Calculated properties

Within r2SCAN+rVV10, the reaction SiH4(g) + H* → SiH3* + H2(g) (exchange with a surface group; the molecule's H atom bonds to the surface group's H atom, and the rest of the molecule stays on the surface) at a surface N adatom on H-covered 2×2 AlN(0001) with adsorbed N adatoms (1.00 nm² cell) is found to have a Bader charge of the reacting N atom at the transition state of -2.26 e and a Bader charge of the reacting Si atom at the transition state of 2.75 e. The reaction ZrCl4 → ZrCl3* + Cl* on amorphous Si3N4 with 4.3 NH2 and 4.3 NH per nm² (1.16 nm² cell) was studied in r2SCAN+rVV10 (remark: one patch of a glass that a learned potential made; the slab has a lower form), where its Bader charge of the reacting N atom at the transition state equals -2.26 e, its Bader charge of the reacting Si atom at the transition state equals 3.13 e and its Bader charge of the reacting Cl atom at the transition state equals -0.75 e. The reaction [C2H2N3]* + Ru(tmm)(CO)3 → [C2H2N3]Ru(tmm)(CO)2* + CO (Ru(tmm)(CO)3 = tricarbonyl(trimethylenemethane)ruthenium) at a full inhibitor layer of 1,2,4-triazole (bound by triazole → C2H2N3* + ½ H2; 5.6 per nm²), less one molecule per cell, on clean TiN(100) (1.78 nm² cell) was studied in r2SCAN+rVV10 (remark: its electronic state is in doubt), where its Bader charge of the reacting N atom at the transition state equals -1.26 e, its Bader charge of the reacting Ru atom at the transition state equals 0.97 e and its Bader charge of the reacting C atom at the transition state equals 1.11 e. The reaction [C4H12NSi]* + Ru(chd)(CO)3 → [C4H12NSi]Ru(chd)(CO)2* + CO (Ru(chd)(CO)3 = tricarbonyl(1,3-cyclohexadiene)ruthenium) at a full inhibitor layer of bis(dimethylamino)dimethylsilane (bound by SiMe2(NMe2)2 + H* → SiC4H12N* + C2H7N; 2.1 per nm²) on amorphous SiO2 with 4.1 OH per nm² (1.45 nm² cell) was studied in r2SCAN+rVV10 (remark: an unconfirmed saddle; one patch of a glass that a learned potential made; the slab has a lower form), where its Bader charge of the reacting N atom at the transition state equals -1.46 e, its Bader charge of the reacting Ru atom at the transition state equals 0.80 e and its Bader charge of the reacting C atom at the transition state equals 1.12 e. Within r2SCAN+rVV10, the reaction C6H6N* + H2 → aniline + H* at a full inhibitor layer of aniline (bound by aniline → C6H6N* + ½ H2; 2.0 per nm²) on clean W(110) (1.48 nm² cell) (remark: the saddle covers only part of the step) is found to have a Bader charge of the reacting N atom at the transition state of -1.18 e. Within r2SCAN+rVV10, the reaction Mo(MeCp)(CO)2(NO) → Mo(MeCp)(CO)2* + NO* (Mo(MeCp)(CO)2(NO) = dicarbonyl(methylcyclopentadienyl)(nitrosyl)molybdenum) on clean Mo(110) (1.12 nm² cell) is found to have a Bader charge of the reacting N atom at the transition state of -0.76 e. The reaction Ga(CH3)3(g) + H* → Ga(CH3)2* + CH4(g) (exchange with a surface group; the molecule's C atom bonds to the surface group's H atom, and the rest of the molecule stays on the surface) at a surface N adatom on H-covered 2×2 GaN(0001) with adsorbed N adatoms (1.05 nm² cell) was studied in r2SCAN+rVV10, where its Bader charge of the reacting N atom at the transition state equals -1.55 e, its Bader charge of the reacting H atom at the transition state equals 0.34 e, its Bader charge of the reacting Ga atom at the transition state equals 1.41 e and its Bader charge of the reacting C atom at the transition state equals -0.43 e. The reaction O-H* + Hf(NMe2)4 → O-Hf(NMe2)3* + HNMe2 (Hf(NMe2)4 = tetrakis(dimethylamido)hafnium) at a full inhibitor layer of 2,2,6,6-tetramethyl-3,5-heptanedione (enol) (bound by Hthd + OH* → C11H19O2* + H2O; 1.7 per nm²), less one molecule per cell, on OH-terminated amorphous HfO2 (6.7 OH nm⁻²) (1.19 nm² cell) was studied in r2SCAN+rVV10 (remark: one patch of a glass that a learned potential made), where its Bader charge of the reacting N atom at the transition state equals -1.21 e. The reaction [C4H12NSi]* + Mo(CO)6 → [C4H12NSi]Mo(CO)5* + CO at a full inhibitor layer of bis(dimethylamino)dimethylsilane (bound by SiMe2(NMe2)2 + H* → SiC4H12N* + C2H7N; 1.8 per nm²) on amorphous Al2O3 with 7.2 OH per nm² (1.11 nm² cell) was studied in r2SCAN+rVV10 (remark: an unconfirmed saddle; one patch of a glass that a learned potential made; the slab has a lower form), where its Bader charge of the reacting N atom at the transition state equals -1.42 e, its Bader charge of the reacting Mo atom at the transition state equals 1.44 e and its Bader charge of the reacting C atom at the transition state equals 1.10 e. Within r2SCAN+rVV10, the reaction C6H6N* + H2 → aniline + H* at a full inhibitor layer of aniline (bound by aniline + OH* → C6H6N* + H2O; 4.2 per nm²) on OH-covered Cu2O(100) (5.6 bridging OH per nm²), a model for native Cu oxide (1.43 nm² cell) is found to have a Bader charge of the reacting N atom at the transition state of -1.19 e. Within r2SCAN+rVV10, the reaction N-H* + SiH3Me → N-SiH2Me* + H2 (SiH3Me = methylsilane) on a-Si2N2O with NH2, OH and NH surface densities of 1.7, 3.4 and 3.4 nm⁻² (1.18 nm² cell) (remark: one patch of a glass that a learned potential made; the slab has a lower form) is found to have a Bader charge of the reacting N atom at the transition state of -1.74 e and a Bader charge of the reacting Si atom at the transition state of 2.85 e.